Calculated properties

r2SCAN-D4/SMD//B3LYP-D4 run on aqueous cleavage of the Si-Ge bond of Si(OH)-Ge at a corner of a ten-atom cage cut from silicon and capped with H, as on a (111) face, with Si elsewhere (a cluster model of SiGe) by OH⁻, 3 additional explicit water molecules, 1 M etchant, direct pathway without adduct formation (remark: this method missed its lab check) finished: complexation free energy at 25 °C (reactant complex minus separated reactants) = -23.7 kJ/mol, free energy of activation for the first step (Si–O bond formation with Si–Ge bond scission and H transfer) measured from the separated reactants at 25 °C = 40.3 kJ/mol, G(intermediate) − G(separated reactants) at 25 °C (bond broken, new group on the center) = -11.0 kJ/mol, Gibbs free energy of the second transition state (H transfer) relative to the separated reactants at 25 °C = -8.1 kJ/mol, relative free energy of the product complex (PC) at 25 °C, with the sum of the isolated reactants set to zero = -63.5 kJ/mol
HSEsol run on Si2N2O (space group Cmc21, orthorhombic), complex formed by Al on the Si site and an O-on-N antisite, most favourable atomic arrangement for each defect charge (remark: not checked against measurements) finished: relaxation volume in charge state 0 = 2.9 Å³, formation energy sensitivity to equibiaxial tensile strain in the (001) plane for the defect with charge 0, ∂E_form/∂ε = -53 meV/%, strain derivative of the defect formation energy under uniaxial tension along [100], charge state 0 = -38 meV/%
HSE06 run on HfO2 (space group Pca21, orthorhombic), complex formed by F on the O site and La on the Hf site, net charge +1, electron spin 1/2, host O site with 3 bonds to Hf averaging 2.10 Å, symmetry close to C1 (remark: a lower, rearranged state exists; the electron may be partly the host's own) finished: integrated spin density summed over all F sites = 0.00 electrons, integrated spin density summed over all Hf sites = -0.02 electrons, integrated spin density summed over all La sites = 0.03 electrons, integrated spin density summed over all O sites = 0.99 electrons
r2SCAN run on MgO (space group Fm-3m), F on O's site next to Na on Mg's site, charge 0, atom: F with 5 Mg at 2.09 to 2.22 Å and 1 Na at 2.22 Å, part of the defect finished: net Bader charge on F in the ground state = -0.93 e
rev-vdW-DF2 run on a bilayer of BiTeBr (Te-Bi-Br from the bottom) sliding from AbC AcB to AbC BaC stacking, sites lettered from the bottom, anions in capitals (remark: not checked against measurements) finished: lattice constant set equal to that of the freestanding monolayer = 4.279 Å, change in the electrostatic potential offset (upper vacuum plateau minus lower) = -16.7 mV, 2D ferroelectric polarization (half the magnitude of the out-of-plane dipole change per area on switching) = 0.074 pC/m
PBEsol ΔSCF on r2SCAN+rVV10 geometries run on Si(100)-(2×1), with one Cl on each dimer atom, C atom (in C2H2; bonded to H and C, and to Cl of the surface) of reacted C2H2 (turned into C2H2Cl (with Cl from the slab, on Si)), coverage 0.85 per nm² (remark: other products may be lower; less sure, as electrons probably drifted into a level that the hole pulls down) finished: C 1s core ionization energy (relative to the vacuum level of the surface with no adsorbate, calibrated using one experimental peak) = 290.72 eV
PBEsol ΔSCF on r2SCAN+rVV10 geometries run on hydroxylated (0001) slab of hexagonal La2O3 (OH coverage: 10.0 nm⁻²), N atom (in C6H6N; bonded to H and C, and to 2 La of the surface) of the adsorbed product of the step OH* + aniline → NHPh* + H2O, surface coverage 0.83 nm⁻² (remark: not checked against measurements; one of several forms of this termination; the surface is metastable, as it has a lower form; the product may have lower forms; a little less sure, as it converged slowly) finished: N 1s binding energy minus that of N bonded to 2 H and C in gas-phase aniline = -4.43 eV
r2SCAN+rVV10 run on bare Ru(0001), band of the bend of CH bonded to two C and Co (mixed with the C-C stretch of CH bonded to two C and Co; the highest in wavenumber of 6 such; 2 modes per cell) at the reacting site after the step CoCp(CO)2 → Co(C5H5)(CO)* + CO*, 1.0 nm² cell (remark: such values missed their lab check in r2SCAN+rVV10; the product may have lower forms) finished: intensity-weighted harmonic frequency ΣI_iω_i/ΣI_i = 1437 1/cm, harmonic frequency ω of the deuterated analog (D for H) = 1319 1/cm
ωB97M-V/SMD//B3LYP-D4 with 12 explicit outer waters and a learned potential's vibrations run on aqueous conversion of [Ru(C2HO4)(H2O)5]⁺ (octahedral, singlet, ligand bound by 1 carboxyl O, protonated at carboxyl O) to [Ru(C2HO4)(H2O)4]⁺ (octahedral, singlet, ligand bound by 2 carboxyl O, protonated at carboxyl O), balanced by liquid water; ligand, in any protonation state: oxalate (remark: not checked against measurements; unsure by about 10 kJ/mol) finished: ΔG° at 25 °C = 13.0 kJ/mol
r2SCAN run on Cu diffusion along the coincidence interface between Ru (0001) and the Ti-terminated (111) face of TiN, coincidence-site match of 16:13 surface cells, θ = 13.9°, TiN strain 0.3%, 0.3% (remark: this method missed its lab check; an idealized interface) finished: activation energy for diffusion along [2-1-10] (including any defect formation energy) = 3.93 eV, activation energy for diffusion along [01-10] (including any defect formation energy) = 3.93 eV, activation energy difference relative to bulk diffusion, along the easiest direction = -0.82 eV, activation energy of the triple product sδD_gb minus that of bulk diffusion (easiest direction) = -1.44 eV
RPBE on r2SCAN geometries run on MoC (space group P-6m2, hexagonal), Cr hopping between interstitial positions (remark: not checked against measurements) finished: barrier to migration parallel to the (001) plane = 1.53 eV, E_m (3D), upper bound = 2.86 eV, formation energy of the highest transition state for Cr migration, referenced to bulk Cr = 7.85 eV
HSE06 run on α-quartz SiO2, complex formed by Mg on the Si site and Li at an interstitial site, charge 0, spin 1/2, about C1 symmetry, nucleus: Si with 4 O at 1.59 to 1.67 Å, 1.67 Å from the atom with the most spin (remark: the isotropic part lacks core polarization) finished: ²⁹Si principal hyperfine coupling constant (smallest in magnitude) = 32.6 MHz, ²⁹Si A-tensor principal component of second-largest magnitude = 34.7 MHz, ²⁹Si A-tensor eigenvalue of greatest magnitude = 35.7 MHz
transition-state theory on r2SCAN+rVV10 run on Si-rich a-SiN:H with 13 at.% H (Si52N56H16 model), reaction Si-Si + HCl → Si-Cl + H-Si of one molecule with one Si-Si bond, representative site, bond length 2.44 Å, first shell of attacked Si: 3 N + 1 Si, first shell of leaving Si: 3 N + 1 Si at 90°, 114°, 119° to the bond (remark: not checked against measurements; the glass is a bond-switching model; no tunnelling or back reaction) finished: pre-exponential factor including the ZPE term at 25 °C (log10 of the value in s⁻¹) = 13.5, log10 of the first-order rate constant in s⁻¹ at 400 °C for a molecule adjacent to the bond = 12.8, reaction rate per bond at 400 °C in equilibrium with a gas reservoir at 1 bar (log10 of the value in s⁻¹) = -24.8, pre-exponential factor including the ZPE term at 400 °C (log10 of the value in s⁻¹) = 13.3, log10 of the first-order rate constant in s⁻¹ at 900 °C for a molecule adjacent to the bond = 13.0, reaction rate per bond at 900 °C in equilibrium with a gas reservoir at 1 bar (log10 of the value in s⁻¹) = -12.1
PBEsol run on uncovered (110) face of molybdenum, band of the bend of SiH bonded to three Mo (the lower in wavenumber of 2 such; one mode per cell) at the reacting site after the step SiH3(NiPr2) → SiH3* + NiPr2*, supercell cross-section 1.1 nm² (remark: not checked against measurements; the product may have lower forms) finished: IR intensity per cell with the field normal to the surface = 1.5 km/mol
r2SCAN (VASP) run on GaP (space group F-43m, cubic), Li_i at a (110) anti-phase boundary (APB), after an in-plane translation from the ideal structure, charge state +1, relative to its most stable bulk site (remark: not checked against measurements) finished: site energy at 4.8 Å from the fault center with 4 Ga and 6 P neighbors = 0.222 eV, E_site at d = 6.8 Å from the fault center (next to 4 P) = 0.016 eV, site energy at 8.7 Å from the fault center with 4 Ga and 6 P neighbors = 0.217 eV
r2SCAN run on amorphous gallium-zinc oxide (5:1 Ga:Zn), O atom (neighbours Ga at 1.82 Å (which has 4 O), Ga at 1.83 Å (4 O), Zn at 2.02 Å (5 O)), defect-free quenched configuration #3 (remark: not checked against measurements; a learned potential made the glass) finished: O 1s binding energy shift in the initial-state approximation, relative to the O mean in the pristine film = 0.31 eV
optB88-vdW//rev-vdW-DF2 run on reaction Cu(P(CH3)3)(Cp)* → Cu(cyclo[CCHCHCHCH])(P(CH3)3)* + H* on Al-terminated θ-CuAl2(001) precovered with 3.3 (Cp) per nm², cell cross-section 1.83 nm^2 (remark: the same calculation in rev-vdW-DF2 missed its lab check on clean surfaces' barriers; the surface itself rearranges; the layer rearranges into a higher form than its reference, and a lower one may exist; the search may have missed a lower arrangement of the layer) finished: activation energy from the adsorbed reactant = 0.94 eV
r2SCAN+rVV10 run on hydroxyl-covered β-Ga2O3(010) surface bearing 5.8 terminal and 5.8 bridging OH groups nm⁻², reaction O-H* + Ga(acac)3 → O-Ga(acac)2* + Hacac (first ligand exchange), periodic surface cell, 1.37 nm² (remark: not checked against measurements) finished: E_rxn (separated products vs. separated reactants) = -0.04 eV, energy of reaction from isolated reactants to isolated products, at the best site identified = -0.94 eV, reaction energy from separated reactants to adsorbed products, before desorption = -1.12 eV, energy of desorption of the gaseous product = 1.08 eV
PBEsol on r2SCAN geometries run on Nb4N3 (space group I4/mmm, tetragonal), Au at an interstitial site (remark: not checked against measurements) finished: dissolution energy of Au, referenced to bulk Au = 5.06 eV
PBEsol on r2SCAN geometries run on o-phase Hf0.5Zr0.5O2 MIM stack (TiN(111) electrodes, O excess of 5.6 atoms nm⁻²), La on Zr's site (2.9 Å into the orthorhombic Hf0.5Zr0.5O2 from the electrode's outer plane that the polarization points away from; nearest its centre are La at 0.0 Å, O at 2.2 Å and O at 2.3 Å) in a stack (remark: atoms' shifts narrowly missed their lab check; one small model of the interface; the oxide has a head-to-head domain wall) finished: defect-induced Ti 2p BE shift in the initial-state approximation (one atom, 3.7 Å from the defect center) = 0.04 eV, defect-induced Zr 3d BE shift in the initial-state approximation (one atom, 3.7 Å from the defect center) = -0.06 eV
r2SCAN run on In_Zr substitutional defect in amorphous Zr41Si11N48, site-averaged (remark: not checked against measurements; a learned potential made the glass) finished: energy of substitution with In and Zr chemical potentials taken from the bulk elements = 4.04 eV
HSE06 run on zinc-blende InP (space group F-43m, cubic), Ni on the In site, most favourable atomic arrangement for each defect charge finished: relaxation volume in charge state -1 with the Fermi level at the valence band maximum = -15.5 Å³, trace of the relaxation volume tensor for q = -1, E_F at the CBM = -29.7 Å³, formation energy shift per percent of tensile biaxial (001) strain, q = -1, at E_F = E_V = 62 meV/%, rate of change of the formation energy with uniaxial-stress tensile strain along [110], q = -1, Fermi energy at the valence band edge, lowest value over orientations = 19 meV/%, max ∂E_form/∂ε for [110] uniaxial stress, tension positive, maximum taken over orientations, charge state q = -1, ε_F = VBM = 43 meV/%
PBEsol run on Zr (space group P63/mmc, hexagonal), shear plane (10-10), shear direction [-12-10], remaining stresses zero finished: true shear stress at a shear strain of 7.9% = 1.77 GPa, true shear stress at a shear strain of 8.8% = 1.47 GPa, true shear stress at a shear strain of 10.5% = 1.04 GPa
r2SCAN run on amorphous InGaZnO_x (In/Ga/Zn molar ratio 2/1/2), O atom (of a hydroxyl; neighbours Ga at 1.92 Å (which has 4 O), In at 2.15 Å (6 O); H at 0.989 Å; 0.99 Å from the defect) at an O vacancy holding two H (charge +2; as one H on metal and a hydroxyl; the missing O was bonded to 1 In, 1 Ga and 1 Zn; nearest metals Ga at 1.7 Å, In at 2.3 Å, Zn at 2.4 Å, In at 3.3 Å and Zn at 3.4 Å) (remark: not checked against measurements; a learned potential made the glass; without the cell's charged background, about 0.2 eV higher per unit of positive charge; with the core hole its sign may differ) finished: O 1s binding energy shift in the initial-state approximation, relative to the O mean in the pristine film = 0.91 eV, O 1s BE shift (initial state only, same atom, defective minus pristine) = 1.16 eV
r2SCAN+rVV10 run on Ge adatom on Re(0001) (remark: not checked against measurements) finished: adatom adsorption energy, E_ads = E(slab+atom) − E(slab) − E(atom) = -4.898 eV
r2SCAN run on amorphous indium-gallium oxide (1:2 In:Ga), O atom (bonded to 2 In and 1 Ga; 3.81 Å from the defect) at interstitial H (charge -1; as a hydroxyl; nearest metals Ga at 2.3 Å, Ga at 2.5 Å, In at 2.5 Å, Ga at 2.9 Å and In at 3.0 Å) (remark: not checked against measurements; a learned potential made the glass; metals trap two of the electrons, and in HSE06 such forms are almost never as stable as charge +1; includes a lasting rearrangement of the glass; without the cell's charged background, about 0.2 eV higher per unit of positive charge; with the core hole its sign may differ) finished: O 1s binding energy shift in the initial-state approximation, relative to the O mean in the pristine film = -0.48 eV, O 1s BE shift (initial state only, same atom, defective minus pristine) = 0.00 eV
HSE06 run on Pb2ZrTiO6 (space group R3m), Fe on Ti's site (remark: less sure for a partly filled d or f shell; the carriers may be the host's own; a charge may not be stable; the host's gap is unsure; this method missed its lab check) finished: (−1/−4) transition level above the valence band = 2.68 eV, (−1/−4) transition level below the conduction band = 1.24 eV
r2SCAN run on tetragonal (P42/nmc) ZrO2 with N on 1.56% and Cl on 1.56% of the anion sites, σ = 0, Zr32O62NCl supercell (remark: not checked against measurements; the tetragonal cell is distorted, and is tetragonal only on average) finished: tr(ε_∞)/3 = 5.09
HSE06 ΔSCF on r2SCAN geometries run on wurtzite GaN, complex formed by Zn on the Ga site and Li at an interstitial site, charge 0, atom: Li with 5 N at 1.93 to 2.50 Å, 1 Zn at 2.24 Å and 5 Ga at 2.32 to 2.50 Å, part of the defect (remark: such values missed their lab check, which had only other elements) finished: Li 1s core-level binding energy shift relative to substitutional Li on the Ga site in charge state -2 = 3.47 eV
HSE06 ΔSCF on r2SCAN+rVV10 geometries run on bare bixbyite In2O3(111), C atom (bonded to 3 H and C) of intact adsorbed EtOH, coverage 0.56 per nm² finished: C 1s core ionization energy (relative to the vacuum level of the surface with no adsorbate, calibrated using one experimental peak) = 290.58 eV
r2SCAN run on wurtzite Al0.67Sc0.33N with substitutional Zn (4.17% of cations) and substitutional O (4.17% of anions), stress-free, one Al30Sc16Zn2N46O2 SQS, most favourable unconstrained ferroelectric reversal path identified in a cell of 48 f.u. (remark: not checked against measurements) finished: switching barrier E_b = 62.9 meV per formula unit
r2SCAN-D4/SMD//B3LYP-D4 run on cluster-model (Si10, H-capped, (100)-like) edge Si(OH)2-Si bond under oxidation by H2O2 with F⁻ in aqueous solution, 3 extra explicit H2O, preassociated etchant at 1 mol/L, multistep oxidation (remark: this method missed its lab check; the change with temperature is unreliable) finished: log10(k_Eyring/s⁻¹) per bond at 80 °C with 1 mol/L pre-associated etchant = 6.4